Simulation summary

Q: What does r²SCAN give for VMoN2 [Pmm2]?
A: The heat of formation is -0.90 eV atom⁻¹.

Q: What does LDA give for InAl₂P₂As [P3m1]?
A: The heat of formation is -0.42 eV atom⁻¹.